Simulation summary

Formula & Functional & Remark & Result \\
\hline
TaC(100) with a hexagonal NbN(101̄0) overlayer & r2SCAN+rVV10 & - & interface separation energy 1.15 J/m2; minimum interfacial distance 2.18 Å; contact potential difference 1.79 eV \\
CaPdF₆(011̄2) with a ZnCr₂O₄(111) overlayer & r2SCAN+rVV10 & - & interface separation energy 1.27 J/m2; minimum interfacial distance 1.88 Å; interface dipole potential step ΔV -1.81 eV \\
NaInSe₂(101̄4) with a TlBiS₂(011̄2) overlayer, coincidence cell 2 & r2SCAN+rVV10 & - & interface separation energy 0.583 J/m2; minimum interfacial distance 2.57 Å; interface dipole potential step ΔV 0.385 eV \\
rhombohedral InSe(0001) with a HfS₂(0001) overlayer, coincidence cell 2 & r2SCAN+rVV10 & - & interface separation energy 0.232 J/m2; minimum interfacial distance 3.43 Å; interface dipole potential step ΔV 0.0677 eV \\
ScPt(111) with a Ni₃Sn₄(201̄) overlayer & r2SCAN+rVV10 & - & interface separation energy 2.49 J/m2; minimum interfacial distance 2.49 Å; contact potential difference 0.0685 eV \\
W(110)/rock salt-structured ZrN(001) & r2SCAN+rVV10 & - & work of interfacial separation per unit area 3.39 J/m2; min(W_sep, 2γ_metal) 3.39 J/m2; contact angle 97.7 degrees; interfacial separation 2.36 Å \\
Al(100) with a Sc₃InN(100) overlayer & r2SCAN+rVV10 & - & interface separation energy 2.29 J/m2; minimum interfacial distance 2.05 Å; contact potential difference -0.980 eV \\
LiI(100) with a MgWO₄(010) overlayer & r2SCAN+rVV10 & - & interface separation energy 0.289 J/m2; minimum interfacial distance 2.02 Å; interface dipole potential step ΔV -0.372 eV \\
AgAlTe₂(101) with a Ca₄Sb₂O(001) overlayer & r2SCAN+rVV10 & - & interface separation energy 0.533 J/m2; minimum interfacial distance 2.69 Å; interface dipole potential step ΔV -0.677 eV \\
Co₂AlSi₂(011̄1) with a Sn(100) overlayer, coincidence cell 2 & r2SCAN+rVV10 & - & interface separation energy 1.79 J/m2; minimum interfacial distance 2.62 Å; contact potential difference -0.554 eV \\
Im-3m W(110) on P42/nmc ZrO2(100) & r2SCAN+rVV10 & this method failed a lab check: work of separation & interface separation energy 1.96 J/m2 \\
YGa₂(0001) with an In(101) overlayer, coincidence cell 3 & r2SCAN+rVV10 & - & interface separation energy 2.22 J/m2; minimum interfacial distance 3.06 Å; contact potential difference 0.246 eV \\
TaON(100) with a CdP₂(010) overlayer, coincidence cell 2 & r2SCAN+rVV10 & - & interface separation energy 0.495 J/m2; minimum interfacial distance 2.35 Å; interface dipole potential step ΔV -0.783 eV \\
KZnF₃(100) with an Au(100) overlayer & r2SCAN+rVV10 & this method failed a lab check: work of separation & interface separation energy 0.723 J/m2 \\
Cu₂ZnGeS₄(001) with a GaP(100) overlayer & r2SCAN+rVV10 & - & interface separation energy 1.70 J/m2; minimum interfacial distance 2.21 Å; interface dipole potential step ΔV 0.822 eV \\
ScTaO₄(110) with a Cu₂HgGeS₄(110) overlayer & r2SCAN+rVV10 & - & interface separation energy 0.609 J/m2; minimum interfacial distance 1.94 Å; interface dipole potential step ΔV 0.621 eV \\